Relaxed structures from a DFT study of the reaction CH2* → CH* + H* (decomposition of an adsorbed fragment; the group's H moves to a surface Si atom that is two bonds from its site) bridging the two atoms of one dimer (Si and Si) on otherwise clean Si0.5Ge0.5(001)-2×1, strained to the lattice of Si (−2.0%)

They can include metastable forms and reference structures, such as a clean host or a free molecule. Learned potentials proposed many of the starting structures, and made any amorphous part.

A slab (CGe55H34Si57), relaxed in r2SCAN+rVV10 with the first 64 atoms held:
147
Lattice="15.3748 0 0 0 15.3748 0 0 0 25" pbc="T T F"
H 1.922 0.803 6.033
H 5.766 0.766 6
H 9.609 0.803 6.033
H 13.453 0.766 6
H 1.922 3.04 6.033
H 9.609 3.04 6.033
H 5.766 3.078 6
H 13.453 3.078 6
H 1.922 4.647 6.033
H 5.766 4.647 6.033
H 9.609 4.61 6
H 13.453 4.61 6
H 1.922 6.884 6.033
H 5.766 6.884 6.033
H 9.609 6.921 6
H 13.453 6.921 6
H 1.922 8.453 6
H 5.766 8.453 6
H 9.609 8.453 6
H 13.453 8.491 6.033
H 13.453 10.728 6.033
H 1.922 10.765 6
H 5.766 10.765 6
H 9.609 10.765 6
H 1.922 12.335 6.033
H 5.766 12.335 6.033
H 9.609 12.297 6
H 13.453 12.335 6.033
H 1.922 14.571 6.033
H 5.766 14.571 6.033
H 9.609 14.609 6
H 13.453 14.571 6.033
Si 1.922 1.922 7.018
Ge 5.766 1.922 7.018
Si 9.609 1.922 7.018
Ge 13.453 1.922 7.018
Si 1.922 5.766 7.018
Si 5.766 5.766 7.018
Ge 9.609 5.766 7.018
Ge 13.453 5.766 7.018
Ge 1.922 9.609 7.018
Ge 5.766 9.609 7.018
Ge 9.609 9.609 7.018
Si 13.453 9.609 7.018
Si 1.922 13.453 7.018
Si 5.766 13.453 7.018
Ge 9.609 13.453 7.018
Si 13.453 13.453 7.018
Si 0 1.922 8.424
Ge 3.844 1.922 8.424
Si 7.687 1.922 8.424
Ge 11.531 1.922 8.424
Ge 0 5.766 8.424
Si 3.844 5.766 8.424
Ge 7.687 5.766 8.424
Ge 11.531 5.766 8.424
Ge 0 9.609 8.424
Si 3.844 9.609 8.424
Si 7.687 9.609 8.424
Si 11.531 9.609 8.424
Ge 0 13.453 8.424
Ge 3.844 13.453 8.424
Si 7.687 13.453 8.424
Si 11.531 13.453 8.424
Si 7.67 0 9.791
Si 15.322 0.029 9.813
Ge 7.67 3.812 9.825
Si 11.608 3.842 9.823
Ge 15.332 3.815 9.843
Si 3.892 3.867 9.787
Ge 3.829 7.688 9.822
Si 15.338 7.687 9.829
Ge 3.877 11.504 9.833
Si 7.696 11.53 9.762
Si 11.562 11.533 9.773
Si 15.367 11.533 9.814
Ge 7.675 7.715 9.857
Ge 11.527 7.719 9.856
Ge 11.55 15.343 9.859
Ge 3.836 15.373 9.873
Si 1.852 0.028 11.147
Ge 1.979 3.814 11.145
Ge 9.664 3.794 11.139
Si 1.867 7.716 11.143
Si 1.907 11.511 11.119
Si 9.62 11.526 11.062
Si 9.596 7.726 11.221
Si 9.563 15.349 11.153
Si 13.47 0.008 11.297
Ge 5.749 3.839 11.311
Si 13.445 3.832 11.308
Ge 5.741 7.701 11.344
Ge 13.465 7.715 11.333
Ge 5.838 11.528 11.287
Ge 13.47 11.544 11.271
Ge 5.792 15.366 11.318
Si 9.597 13.407 12.439
Si 1.926 1.895 12.524
Si 9.608 1.87 12.509
Ge 9.663 5.749 12.534
Ge 1.916 5.788 12.537
Si 1.903 9.629 12.469
Si 9.638 9.681 12.485
Ge 1.91 13.447 12.494
Si 13.446 1.922 12.683
Si 13.503 13.483 12.7
Ge 5.722 1.919 12.813
Ge 13.479 5.738 12.793
Ge 5.746 5.76 12.812
Ge 5.75 9.633 12.819
Si 13.478 9.649 12.754
Ge 5.797 13.432 12.812
Ge 0.044 1.869 14.04
Si 0.098 9.547 14.004
Si 3.671 9.707 14.038
Si 7.826 9.661 14.043
Ge 11.457 9.751 14.049
Ge 11.473 13.324 13.969
Ge 7.8 1.768 14.105
Si 3.69 1.998 14.083
Ge 11.479 2.064 14.056
Si 0.092 5.913 14.124
Si 3.748 13.276 14.079
Si 7.857 13.538 14.053
Si 0.05 13.571 14.069
Ge 3.755 5.636 14.223
Ge 11.459 5.662 14.173
Ge 7.788 5.79 14.152
Si 2.795 7.699 14.819
Si 0.949 11.565 14.78
Si 0.954 3.893 14.851
Si 8.798 11.589 14.861
Ge 2.857 15.31 14.882
Ge 10.551 15.364 14.851
Ge 8.796 3.782 15.022
Si 10.886 7.736 15.147
Si 8.518 7.774 15.174
Si 0.569 7.768 15.524
Si 8.27 15.292 15.601
Si 11.102 3.814 15.696
Ge 3.22 11.49 15.665
Ge 11.079 11.576 15.725
Ge 0.476 15.373 15.689
Ge 3.211 3.741 15.755
C 9.718 7.804 16.65
H 9.721 8.72 17.239
H 9.701 6.918 17.284

A slab (CGe55H34Si57), relaxed in r2SCAN+rVV10 with the first 64 atoms held:
147
Lattice="15.3748 0 0 0 15.3748 0 0 0 25" pbc="T T F"
H 1.922 0.803 6.033
H 5.766 0.766 6
H 9.609 0.803 6.033
H 13.453 0.766 6
H 1.922 3.04 6.033
H 9.609 3.04 6.033
H 5.766 3.078 6
H 13.453 3.078 6
H 1.922 4.647 6.033
H 5.766 4.647 6.033
H 9.609 4.61 6
H 13.453 4.61 6
H 1.922 6.884 6.033
H 5.766 6.884 6.033
H 9.609 6.921 6
H 13.453 6.921 6
H 1.922 8.453 6
H 5.766 8.453 6
H 9.609 8.453 6
H 13.453 8.491 6.033
H 13.453 10.728 6.033
H 1.922 10.765 6
H 5.766 10.765 6
H 9.609 10.765 6
H 1.922 12.335 6.033
H 5.766 12.335 6.033
H 9.609 12.297 6
H 13.453 12.335 6.033
H 1.922 14.571 6.033
H 5.766 14.571 6.033
H 9.609 14.609 6
H 13.453 14.571 6.033
Si 1.922 1.922 7.018
Ge 5.766 1.922 7.018
Si 9.609 1.922 7.018
Ge 13.453 1.922 7.018
Si 1.922 5.766 7.018
Si 5.766 5.766 7.018
Ge 9.609 5.766 7.018
Ge 13.453 5.766 7.018
Ge 1.922 9.609 7.018
Ge 5.766 9.609 7.018
Ge 9.609 9.609 7.018
Si 13.453 9.609 7.018
Si 1.922 13.453 7.018
Si 5.766 13.453 7.018
Ge 9.609 13.453 7.018
Si 13.453 13.453 7.018
Si 0 1.922 8.424
Ge 3.844 1.922 8.424
Si 7.687 1.922 8.424
Ge 11.531 1.922 8.424
Ge 0 5.766 8.424
Si 3.844 5.766 8.424
Ge 7.687 5.766 8.424
Ge 11.531 5.766 8.424
Ge 0 9.609 8.424
Si 3.844 9.609 8.424
Si 7.687 9.609 8.424
Si 11.531 9.609 8.424
Ge 0 13.453 8.424
Ge 3.844 13.453 8.424
Si 7.687 13.453 8.424
Si 11.531 13.453 8.424
Si 7.688 0.001 9.784
Si 15.336 0.029 9.811
Ge 7.647 3.813 9.835
Si 11.589 3.84 9.819
Ge 15.304 3.813 9.836
Si 3.862 3.869 9.793
Ge 3.865 7.691 9.811
Ge 7.702 7.717 9.849
Si 15.365 7.688 9.831
Ge 3.849 11.504 9.842
Si 7.675 11.531 9.773
Si 11.543 11.531 9.767
Si 15.35 11.531 9.814
Ge 3.864 0.001 9.863
Ge 11.554 7.718 9.865
Ge 11.567 15.342 9.868
Si 1.881 0.036 11.122
Ge 1.933 3.819 11.147
Ge 9.649 3.793 11.141
Si 1.913 7.724 11.125
Si 1.875 11.513 11.136
Si 9.605 11.525 11.064
Si 9.617 7.724 11.222
Si 9.574 15.348 11.155
Ge 5.82 -0.001 11.308
Ge 5.714 3.844 11.323
Si 13.42 3.823 11.303
Ge 5.777 7.707 11.331
Ge 13.503 7.706 11.349
Ge 5.805 11.534 11.305
Ge 13.442 11.533 11.259
Si 13.496 15.372 11.31
Si 9.59 13.405 12.442
Si 1.93 1.889 12.511
Si 9.605 1.869 12.511
Ge 9.669 5.747 12.537
Ge 1.918 5.805 12.517
Si 1.904 9.616 12.477
Si 9.642 9.679 12.486
Ge 1.905 13.474 12.479
Si 13.442 1.915 12.688
Si 13.494 13.46 12.701
Ge 5.716 1.919 12.817
Ge 13.491 5.718 12.8
Ge 5.758 5.777 12.812
Ge 5.752 9.628 12.827
Si 13.481 9.649 12.758
Ge 5.784 13.452 12.818
Ge 0.05 2.047 14.029
Si 0.1 9.709 14.011
Si 7.832 9.658 14.042
Si 0.053 13.28 14.04
Ge 11.466 13.314 13.971
Si 3.681 1.772 14.076
Ge 7.795 1.767 14.107
Ge 11.475 2.064 14.06
Si 0.116 5.639 14.123
Si 3.675 9.502 14.053
Ge 11.46 9.752 14.051
Si 7.847 13.544 14.055
Si 3.729 13.616 14.08
Ge 11.467 5.654 14.175
Ge 7.795 5.795 14.154
Ge 3.748 5.946 14.18
Si 0.956 7.694 14.809
Ge 2.82 11.567 14.844
Ge 2.824 3.834 14.912
Si 8.785 11.594 14.864
Ge 0.909 15.321 14.899
Ge 10.553 15.36 14.851
Ge 8.787 3.781 15.027
Si 10.903 7.732 15.148
Si 8.536 7.775 15.174
Si 0.522 11.495 15.526
Si 0.529 3.839 15.606
Si 3.158 7.795 15.617
Si 8.273 15.293 15.603
Ge 3.288 -0.001 15.722
Si 11.095 3.811 15.701
Ge 11.067 11.573 15.73
C 9.732 7.803 16.651
H 9.738 8.719 17.241
H 9.713 6.917 17.286

A slab (CGe55H34Si57), relaxed in r2SCAN+rVV10 with the first 64 atoms held:
147
Lattice="15.3748 0 0 0 15.3748 0 0 0 25" pbc="T T F"
H 1.922 0.803 6.033
H 5.766 0.766 6
H 9.609 0.803 6.033
H 13.453 0.766 6
H 1.922 3.04 6.033
H 9.609 3.04 6.033
H 5.766 3.078 6
H 13.453 3.078 6
H 1.922 4.647 6.033
H 5.766 4.647 6.033
H 9.609 4.61 6
H 13.453 4.61 6
H 1.922 6.884 6.033
H 5.766 6.884 6.033
H 9.609 6.921 6
H 13.453 6.921 6
H 1.922 8.453 6
H 5.766 8.453 6
H 9.609 8.453 6
H 13.453 8.491 6.033
H 13.453 10.728 6.033
H 1.922 10.765 6
H 5.766 10.765 6
H 9.609 10.765 6
H 1.922 12.335 6.033
H 5.766 12.335 6.033
H 9.609 12.297 6
H 13.453 12.335 6.033
H 1.922 14.571 6.033
H 5.766 14.571 6.033
H 9.609 14.609 6
H 13.453 14.571 6.033
Si 1.922 1.922 7.018
Ge 5.766 1.922 7.018
Si 9.609 1.922 7.018
Ge 13.453 1.922 7.018
Si 1.922 5.766 7.018
Si 5.766 5.766 7.018
Ge 9.609 5.766 7.018
Ge 13.453 5.766 7.018
Ge 1.922 9.609 7.018
Ge 5.766 9.609 7.018
Ge 9.609 9.609 7.018
Si 13.453 9.609 7.018
Si 1.922 13.453 7.018
Si 5.766 13.453 7.018
Ge 9.609 13.453 7.018
Si 13.453 13.453 7.018
Si 0 1.922 8.424
Ge 3.844 1.922 8.424
Si 7.687 1.922 8.424
Ge 11.531 1.922 8.424
Ge 0 5.766 8.424
Si 3.844 5.766 8.424
Ge 7.687 5.766 8.424
Ge 11.531 5.766 8.424
Ge 0 9.609 8.424
Si 3.844 9.609 8.424
Si 7.687 9.609 8.424
Si 11.531 9.609 8.424
Ge 0 13.453 8.424
Ge 3.844 13.453 8.424
Si 7.687 13.453 8.424
Si 11.531 13.453 8.424
Si 7.674 0 9.782
Si 15.322 0.028 9.81
Ge 7.653 3.815 9.828
Si 11.591 3.839 9.822
Ge 15.327 3.816 9.845
Si 3.888 3.868 9.785
Ge 3.85 7.687 9.829
Si 15.353 7.689 9.824
Ge 3.863 11.502 9.828
Si 7.693 11.53 9.762
Si 11.555 11.534 9.776
Si 15.352 11.535 9.82
Ge 3.832 -0.001 9.874
Ge 7.691 7.711 9.867
Ge 11.537 7.721 9.853
Ge 11.557 15.344 9.857
Si 1.848 0.027 11.149
Ge 1.975 3.815 11.144
Ge 9.645 3.785 11.142
Si 1.88 7.716 11.139
Si 1.897 11.511 11.118
Si 9.612 11.529 11.071
Si 9.565 15.351 11.141
Si 9.622 7.716 11.234
Ge 5.799 0 11.306
Si 13.478 0.004 11.298
Ge 5.732 3.848 11.318
Si 13.429 3.824 11.301
Ge 13.48 7.733 11.318
Ge 5.824 11.511 11.27
Ge 13.453 11.561 11.286
Ge 5.761 7.684 11.364
Si 9.646 13.422 12.437
Si 1.923 1.896 12.523
Si 9.596 1.858 12.512
Ge 1.926 5.79 12.537
Si 1.905 9.627 12.464
Si 9.641 9.679 12.496
Ge 1.899 13.444 12.496
Ge 9.603 5.73 12.552
Si 13.438 1.924 12.678
Si 13.465 13.495 12.73
Ge 5.723 1.913 12.805
Ge 13.511 5.748 12.754
Ge 5.756 9.633 12.822
Si 13.481 9.654 12.755
Ge 5.757 13.427 12.771
Ge 5.786 5.75 12.852
Ge 11.461 1.835 14.032
Ge 0.037 1.872 14.034
Si 0.103 9.554 13.999
Si 3.672 9.7 14.033
Si 7.819 13.425 14.002
Ge 11.432 13.487 14.025
Si 3.691 1.995 14.077
Ge 7.781 2.004 14.134
Si 0.1 5.924 14.121
Si 7.829 9.639 14.057
Ge 11.463 9.78 14.058
Si 3.737 13.269 14.081
Si 0.034 13.579 14.071
Ge 3.767 5.631 14.223
Ge 7.825 5.641 14.21
Ge 11.52 5.791 14.161
Si 0.949 3.896 14.843
Si 2.8 7.691 14.818
Si 0.944 11.577 14.778
Si 8.795 15.362 14.821
Si 10.527 3.816 14.9
Si 8.869 11.551 14.861
Ge 2.858 15.31 14.881
Si 10.793 7.791 15.141
Si 8.423 7.717 15.19
Si 0.572 7.777 15.525
Ge 0.477 0.004 15.686
Ge 3.204 3.739 15.749
Ge 3.216 11.481 15.664
Ge 11.131 11.636 15.706
Ge 11.054 15.344 15.67
Ge 8.279 3.785 15.836
C 9.652 7.802 16.653
H 9.644 8.719 17.241
H 9.667 6.917 17.287

A slab (CGe55H34Si57), relaxed in r2SCAN+rVV10 with the first 64 atoms held:
147
Lattice="15.3748 0 0 0 15.3748 0 0 0 25" pbc="T T F"
H 1.922 0.803 6.033
H 5.766 0.766 6
H 9.609 0.803 6.033
H 13.453 0.766 6
H 1.922 3.04 6.033
H 9.609 3.04 6.033
H 5.766 3.078 6
H 13.453 3.078 6
H 1.922 4.647 6.033
H 5.766 4.647 6.033
H 9.609 4.61 6
H 13.453 4.61 6
H 1.922 6.884 6.033
H 5.766 6.884 6.033
H 9.609 6.921 6
H 13.453 6.921 6
H 1.922 8.453 6
H 5.766 8.453 6
H 9.609 8.453 6
H 13.453 8.491 6.033
H 13.453 10.728 6.033
H 1.922 10.765 6
H 5.766 10.765 6
H 9.609 10.765 6
H 1.922 12.335 6.033
H 5.766 12.335 6.033
H 9.609 12.297 6
H 13.453 12.335 6.033
H 1.922 14.571 6.033
H 5.766 14.571 6.033
H 9.609 14.609 6
H 13.453 14.571 6.033
Si 1.922 1.922 7.018
Ge 5.766 1.922 7.018
Si 9.609 1.922 7.018
Ge 13.453 1.922 7.018
Si 1.922 5.766 7.018
Si 5.766 5.766 7.018
Ge 9.609 5.766 7.018
Ge 13.453 5.766 7.018
Ge 1.922 9.609 7.018
Ge 5.766 9.609 7.018
Ge 9.609 9.609 7.018
Si 13.453 9.609 7.018
Si 1.922 13.453 7.018
Si 5.766 13.453 7.018
Ge 9.609 13.453 7.018
Si 13.453 13.453 7.018
Si 0 1.922 8.424
Ge 3.844 1.922 8.424
Si 7.687 1.922 8.424
Ge 11.531 1.922 8.424
Ge 0 5.766 8.424
Si 3.844 5.766 8.424
Ge 7.687 5.766 8.424
Ge 11.531 5.766 8.424
Ge 0 9.609 8.424
Si 3.844 9.609 8.424
Si 7.687 9.609 8.424
Si 11.531 9.609 8.424
Ge 0 13.453 8.424
Ge 3.844 13.453 8.424
Si 7.687 13.453 8.424
Si 11.531 13.453 8.424
Si 7.673 0 9.783
Si 15.328 0.029 9.808
Ge 7.646 3.815 9.825
Si 11.585 3.839 9.823
Ge 15.322 3.816 9.847
Si 3.88 3.869 9.782
Ge 3.858 7.688 9.832
Ge 11.538 7.717 9.849
Si 15.361 7.687 9.82
Ge 3.869 11.502 9.83
Si 7.688 11.531 9.771
Si 11.548 11.535 9.774
Si 15.358 11.536 9.821
Ge 7.689 7.71 9.867
Ge 11.56 15.345 9.856
Ge 3.841 15.372 9.876
Si 1.853 0.028 11.147
Ge 1.97 3.816 11.146
Ge 9.637 3.786 11.14
Si 1.886 7.718 11.137
Si 1.901 11.513 11.121
Si 9.615 11.53 11.078
Si 9.569 15.353 11.137
Si 9.627 7.708 11.226
Si 13.481 0.013 11.292
Ge 5.722 3.849 11.31
Si 13.422 3.824 11.302
Ge 13.485 7.72 11.305
Ge 5.819 11.511 11.288
Ge 13.447 11.561 11.276
Ge 5.805 15.362 11.317
Ge 5.765 7.696 11.376
Si 9.574 13.43 12.442
Si 1.916 1.896 12.523
Si 9.583 1.858 12.506
Ge 1.921 5.793 12.535
Si 1.909 9.627 12.465
Si 9.57 9.666 12.483
Ge 1.9 13.449 12.497
Ge 9.588 5.728 12.553
Si 13.432 1.925 12.683
Si 13.508 9.647 12.728
Si 13.485 13.495 12.714
Ge 5.711 1.917 12.795
Ge 5.779 5.747 12.845
Ge 13.508 5.747 12.759
Ge 5.783 13.425 12.802
Ge 5.783 9.636 12.851
Ge 11.443 1.843 14.024
Ge 0.032 1.87 14.036
Si 0.109 9.547 14.003
Ge 11.476 9.64 13.998
Si 3.679 9.699 14.03
Si 7.832 13.312 14.05
Ge 11.444 13.65 13.985
Si 3.684 1.994 14.076
Ge 7.764 2.009 14.121
Si 0.099 5.922 14.122
Si 7.856 9.752 14.087
Si 3.742 13.267 14.08
Si 0.038 13.58 14.075
Ge 3.763 5.631 14.22
Ge 7.807 5.652 14.212
Ge 11.51 5.78 14.161
Si 0.945 3.894 14.846
Si 2.8 7.693 14.815
Si 0.941 11.573 14.779
Si 8.694 15.333 14.809
Si 10.504 3.816 14.903
Ge 10.489 11.634 14.904
Ge 2.859 15.305 14.881
Si 10.709 7.746 15.146
Si 8.354 7.753 15.174
Si 0.571 7.772 15.531
Si 8.201 11.555 15.608
Ge 0.476 0.006 15.69
Ge 10.969 0.028 15.693
Ge 3.2 3.739 15.747
Ge 3.211 11.479 15.66
Ge 8.256 3.786 15.834
C 9.573 7.801 16.657
H 9.582 8.721 17.24
H 9.584 6.92 17.296

A slab (CGe55H36Si57), relaxed in r2SCAN+rVV10 with the first 64 atoms held:
149
Lattice="15.3748 0 0 0 15.3748 0 0 0 25" pbc="T T F"
H 1.922 0.803 6.033
H 5.766 0.766 6
H 9.609 0.803 6.033
H 13.453 0.766 6
H 1.922 3.04 6.033
H 9.609 3.04 6.033
H 5.766 3.078 6
H 13.453 3.078 6
H 1.922 4.647 6.033
H 5.766 4.647 6.033
H 9.609 4.61 6
H 13.453 4.61 6
H 1.922 6.884 6.033
H 5.766 6.884 6.033
H 9.609 6.921 6
H 13.453 6.921 6
H 1.922 8.453 6
H 5.766 8.453 6
H 9.609 8.453 6
H 13.453 8.491 6.033
H 13.453 10.728 6.033
H 1.922 10.765 6
H 5.766 10.765 6
H 9.609 10.765 6
H 1.922 12.335 6.033
H 5.766 12.335 6.033
H 9.609 12.297 6
H 13.453 12.335 6.033
H 1.922 14.571 6.033
H 5.766 14.571 6.033
H 9.609 14.609 6
H 13.453 14.571 6.033
Si 1.922 1.922 7.018
Ge 5.766 1.922 7.018
Si 9.609 1.922 7.018
Ge 13.453 1.922 7.018
Si 1.922 5.766 7.018
Si 5.766 5.766 7.018
Ge 9.609 5.766 7.018
Ge 13.453 5.766 7.018
Ge 1.922 9.609 7.018
Ge 5.766 9.609 7.018
Ge 9.609 9.609 7.018
Si 13.453 9.609 7.018
Si 1.922 13.453 7.018
Si 5.766 13.453 7.018
Ge 9.609 13.453 7.018
Si 13.453 13.453 7.018
Si 0 1.922 8.424
Ge 3.844 1.922 8.424
Si 7.687 1.922 8.424
Ge 11.531 1.922 8.424
Ge 0 5.766 8.424
Si 3.844 5.766 8.424
Ge 7.687 5.766 8.424
Ge 11.531 5.766 8.424
Ge 0 9.609 8.424
Si 3.844 9.609 8.424
Si 7.687 9.609 8.424
Si 11.531 9.609 8.424
Ge 0 13.453 8.424
Ge 3.844 13.453 8.424
Si 7.687 13.453 8.424
Si 11.531 13.453 8.424
Si 7.674 0.001 9.784
Si 15.325 0.029 9.809
Ge 7.648 3.815 9.827
Si 11.585 3.839 9.824
Ge 15.323 3.816 9.846
Si 3.884 3.869 9.784
Ge 3.853 7.686 9.83
Si 15.358 7.687 9.821
Ge 3.868 11.502 9.829
Si 7.69 11.53 9.766
Si 11.556 11.534 9.772
Si 15.356 11.536 9.821
Ge 3.834 -0.001 9.873
Ge 7.692 7.709 9.868
Ge 11.536 7.718 9.852
Ge 11.555 15.345 9.858
Si 1.85 0.027 11.148
Ge 1.972 3.814 11.144
Ge 9.638 3.786 11.145
Si 1.883 7.716 11.138
Si 1.9 11.51 11.119
Si 9.617 11.526 11.066
Si 9.565 15.347 11.145
Si 9.624 7.712 11.235
Si 13.479 0.01 11.293
Si 13.424 3.824 11.301
Ge 5.726 3.851 11.315
Ge 13.484 7.724 11.308
Ge 5.823 11.512 11.281
Ge 13.452 11.561 11.283
Ge 5.799 15.372 11.307
Ge 5.763 7.691 11.367
Si 9.616 13.417 12.432
Si 1.919 1.895 12.523
Si 9.586 1.856 12.513
Ge 1.923 5.79 12.535
Si 1.908 9.626 12.465
Si 9.605 9.675 12.481
Ge 1.9 13.445 12.497
Ge 9.594 5.728 12.559
Si 13.435 1.926 12.681
Si 13.499 9.646 12.738
Si 13.477 13.5 12.72
Ge 5.716 1.918 12.8
Ge 13.509 5.747 12.757
Ge 5.783 5.751 12.849
Ge 5.768 9.632 12.835
Ge 5.766 13.434 12.781
Ge 11.451 1.844 14.029
Ge 0.034 1.874 14.035
Si 0.107 9.552 14
Si 3.676 9.701 14.031
Si 7.853 9.678 14.046
Ge 11.46 9.683 13.993
Si 7.836 13.41 13.988
Ge 11.431 13.585 13.982
Si 3.687 1.997 14.077
Ge 7.767 2.025 14.135
Si 0.099 5.925 14.122
Si 3.74 13.272 14.079
Si 0.037 13.582 14.073
Ge 3.764 5.633 14.221
Ge 7.813 5.65 14.219
Ge 11.517 5.78 14.166
Si 8.75 0.003 14.822
Si 0.948 3.898 14.844
Si 2.799 7.694 14.817
Si 0.942 11.578 14.778
Si 10.511 3.816 14.908
Ge 2.858 15.31 14.882
Si 8.403 7.733 15.182
Si 10.759 7.76 15.151
Si 8.448 11.572 15.297
Ge 10.876 11.627 15.302
Si 0.571 7.777 15.528
Ge 0.476 0.008 15.688
Ge 11.02 0.002 15.677
Ge 3.202 3.741 15.748
Ge 3.213 11.483 15.659
Ge 8.262 3.796 15.844
C 9.616 7.808 16.664
H 7.862 11.605 16.668
H 11.457 11.621 16.725
H 9.621 8.73 17.245
H 9.628 6.931 17.309

A slab (CGe55H34Si57), relaxed in r2SCAN+rVV10 with the first 64 atoms held:
147
Lattice="15.3748 0 0 0 15.3748 0 0 0 25" pbc="T T F"
H 1.922 0.803 6.033
H 5.766 0.766 6
H 9.609 0.803 6.033
H 13.453 0.766 6
H 1.922 3.04 6.033
H 9.609 3.04 6.033
H 5.766 3.078 6
H 13.453 3.078 6
H 1.922 4.647 6.033
H 5.766 4.647 6.033
H 9.609 4.61 6
H 13.453 4.61 6
H 1.922 6.884 6.033
H 5.766 6.884 6.033
H 9.609 6.921 6
H 13.453 6.921 6
H 1.922 8.453 6
H 5.766 8.453 6
H 9.609 8.453 6
H 13.453 8.491 6.033
H 13.453 10.728 6.033
H 1.922 10.765 6
H 5.766 10.765 6
H 9.609 10.765 6
H 1.922 12.335 6.033
H 5.766 12.335 6.033
H 9.609 12.297 6
H 13.453 12.335 6.033
H 1.922 14.571 6.033
H 5.766 14.571 6.033
H 9.609 14.609 6
H 13.453 14.571 6.033
Si 1.922 1.922 7.018
Ge 5.766 1.922 7.018
Si 9.609 1.922 7.018
Ge 13.453 1.922 7.018
Si 1.922 5.766 7.018
Si 5.766 5.766 7.018
Ge 9.609 5.766 7.018
Ge 13.453 5.766 7.018
Ge 1.922 9.609 7.018
Ge 5.766 9.609 7.018
Ge 9.609 9.609 7.018
Si 13.453 9.609 7.018
Si 1.922 13.453 7.018
Si 5.766 13.453 7.018
Ge 9.609 13.453 7.018
Si 13.453 13.453 7.018
Si 0 1.922 8.424
Ge 3.844 1.922 8.424
Si 7.687 1.922 8.424
Ge 11.531 1.922 8.424
Ge 0 5.766 8.424
Si 3.844 5.766 8.424
Ge 7.687 5.766 8.424
Ge 11.531 5.766 8.424
Ge 0 9.609 8.424
Si 3.844 9.609 8.424
Si 7.687 9.609 8.424
Si 11.531 9.609 8.424
Ge 0 13.453 8.424
Ge 3.844 13.453 8.424
Si 7.687 13.453 8.424
Si 11.531 13.453 8.424
Si 7.682 0.002 9.79
Si 15.322 0.028 9.812
Ge 7.653 3.817 9.83
Si 11.588 3.842 9.826
Ge 15.33 3.813 9.841
Si 3.885 3.866 9.782
Ge 3.843 7.686 9.82
Ge 11.546 7.72 9.845
Si 15.357 7.688 9.816
Ge 3.86 11.506 9.821
Si 7.705 11.52 9.784
Si 11.542 11.525 9.794
Si 15.358 11.539 9.812
Ge 3.839 0.001 9.877
Ge 7.676 7.715 9.855
Ge 11.559 15.345 9.86
Si 1.85 0.03 11.148
Ge 1.975 3.814 11.143
Si 1.88 7.722 11.136
Si 1.897 11.519 11.114
Si 9.615 11.501 11.139
Ge 9.642 3.783 11.158
Si 9.617 7.747 11.2
Si 9.575 15.336 11.155
Si 13.478 -0.001 11.301
Ge 5.726 3.84 11.313
Si 13.435 3.814 11.293
Ge 5.749 7.7 11.35
Ge 13.487 7.735 11.306
Ge 5.813 11.542 11.262
Ge 13.462 11.583 11.269
Ge 5.805 15.372 11.313
Si 1.926 1.898 12.527
Si 9.6 1.854 12.53
Ge 1.925 5.794 12.524
Ge 9.593 5.783 12.511
Si 1.903 9.635 12.459
Si 9.627 13.416 12.468
Ge 1.897 13.45 12.495
Si 9.62 9.608 12.58
Si 13.441 1.92 12.679
Ge 13.528 5.741 12.728
Si 13.506 9.671 12.711
Si 13.443 13.497 12.741
Ge 5.73 1.915 12.814
Ge 5.766 5.756 12.817
Ge 5.728 9.655 12.786
Ge 5.783 13.44 12.795
Ge 0.037 1.856 14.041
Si 0.102 9.554 13.986
Si 3.666 9.72 14.024
Si 7.845 13.369 14.021
Ge 11.417 13.431 14.041
Ge 11.476 1.801 14.051
Si 3.695 2 14.083
Ge 7.791 1.983 14.148
Ge 11.511 5.736 14.089
Si 0.106 5.908 14.108
Si 7.756 9.739 14.054
Ge 11.543 9.839 14.055
Si 3.742 13.279 14.071
Si 0.027 13.571 14.061
Ge 3.761 5.641 14.212
Ge 7.804 5.626 14.174
Si 0.951 3.88 14.841
Si 2.801 7.707 14.806
Si 0.94 11.573 14.776
Si 8.773 15.329 14.845
Si 10.515 3.772 14.891
Ge 2.859 15.313 14.882
Si 8.235 7.739 15.147
Si 11.062 7.784 15.14
Si 8.549 11.559 15.328
Si 0.568 7.771 15.504
Ge 3.209 3.75 15.746
Ge 3.214 11.495 15.659
Ge 11.028 11.621 15.721
Ge 11.042 15.31 15.666
Ge 0.477 15.362 15.687
Ge 8.276 3.798 15.83
C 9.646 8.065 16.181
H 9.659 9.079 16.592
H 7.795 11.575 16.62
